Computed values

ωB97M-V/SMD//B3LYP-D4 gives the aqueous cleavage of the Si-Si bond of SiH(OSiH3)(SiH3)-SiH3 (a cluster model of silicon's native oxide) by OH⁻ with N(CH3)4⁺ (3 more waters included explicitly, 1 mol dm⁻³ etchant with its components already associated, proceeds associatively) (remark: this method missed its lab check; rough, as its top isn't a saddle) a maximum Gibbs energy rise from the reactants or any minimum to a later transition state at 25 °C of 24.4 kJ mol⁻¹ and a base-10 logarithm of the per-bond Eyring rate in s⁻¹ at 25 °C and a pre-associated etchant concentration of 1 mol L⁻¹ of 8.5. ωB97M-V/SMD//B3LYP-D4 predicts that the aqueous oxidation of the Si-As bond of SiH2(OH)-AsH2 (a cluster model of arsenic-doped silicon) by H2O2 with F⁻ (3 additional explicit waters, 1 M preassociated etchant, alternative (not the lowest) path, multistep oxidation) (remark: this method missed its lab check) has a maximum Gibbs energy rise from the reactants or any minimum to a later transition state at 25 °C of 73.1 kJ mol⁻¹. LC-ωPBE-D3(BJ)/SMD//B3LYP-D4 predicts that the aqueous cleavage of the W-O bond of WO2(OH)-OWO2OH (a cluster model of WO3) by acid hydrolysis with H3O⁺ (2 further explicit waters, etchant at 1 mol/L, hydrolysis) (remark: this method missed its lab check; rough, as its top isn't a saddle; the metal has fewer neighbors than in many solids, so may react far more easily than its film; the metal may hold too few waters; ωB97M-V's barriers on metals are below measured ones; forms with a further bridge, which can be much lower, were left out) has a maximum Gibbs energy rise from the reactants or any minimum to a later transition state at 25 °C of 28.7 kJ mol⁻¹ and a log10(k_Eyring/s⁻¹) per bond at 25 °C with 1 mol/L etchant of 7.8. ωB97M-V/C-PCM//B3LYP-D4 gives aqueous Si-C hydrolysis of low-k OSG (cluster model Si(OH)3-CH3) (in neat water with 2 additional explicit waters, direct route without adduct formation) (remark: this method missed its lab check) a maximum Gibbs energy rise from the reactants or any minimum to a later transition state at 25 °C of 222.8 kJ mol⁻¹ and a decadic logarithm of the Eyring–Polanyi rate per bond in s⁻¹ at 25 °C in neat water of -26.2. LC-ωPBE-D3(BJ)/SMD//B3LYP-D4 predicts that the wet-etch step in which H3PO4 and H3O⁺ in water jointly break the Si-N bond of the SiCN cluster model Si(CH3)(OH)2-NHSiH3 (3 more waters included explicitly, 1 mol dm⁻³ etchant with its components already associated, proceeds associatively) (remark: this method missed its lab check; ωB97M-V's Si-N barriers are far below those from measured etch rates) has a maximum Gibbs energy rise from the reactants or any minimum to a later transition state at 25 °C of 40.6 kJ mol⁻¹ and a base-10 logarithm of the per-bond Eyring rate in s⁻¹ at 25 °C and a pre-associated etchant concentration of 1 mol L⁻¹ of 5.7. LC-ωPBE-D3(BJ)/SMD//B3LYP-D4 predicts that OH⁻ attack with Si–N bond breaking at the SiF2-NH site of a SiF2NH(SiH2NH)3 ring cluster representing silicon nitride in aqueous medium (3 additional explicit water molecules, 1 M etchant, associative mechanism) (remark: this method missed its lab check; ωB97M-V's Si-N barriers are far below those from measured etch rates) has a maximum Gibbs energy rise from the reactants or any minimum to a later transition state at 25 °C of 58.4 kJ mol⁻¹ and a log10(k_Eyring/s⁻¹) per bond at 25 °C with 1 mol/L etchant of 2.6. ωB97M-V/SMD//B3LYP-D4 gives the B(OH)2-OSi(OH)3 + H3O⁺ acid hydrolysis reaction in water (B-O cleavage, borosilicate glass cluster model) (associative alternative to the lowest reaction path identified, at 1 M etchant with 4 more explicit waters) (remark: this method missed its lab check; probably too high, as the hydronium must stay beside the bond) a maximum Gibbs energy rise from the reactants or any minimum to a later transition state at 25 °C of 69.0 kJ mol⁻¹. DLPNO-CCSD(T)/CBS//B3LYP-D4 plus ωB97M-V/SMD solvation gives the reaction SiH2F-SiH3 + NH2O⁻ (Si-Si cleavage, aqueous, Si cluster model) (3 additional explicit water molecules, 1 M etchant, associative mechanism) (remark: this method missed its lab check; rough, as its top isn't a saddle) a ΔG‡ at 25 °C (maximum rise in G from the reactants or any prior on- or off-path minimum) of 76.3 kJ mol⁻¹ and a log10(k_Eyring/s⁻¹) per bond at 25 °C with 1 mol/L etchant of -0.6.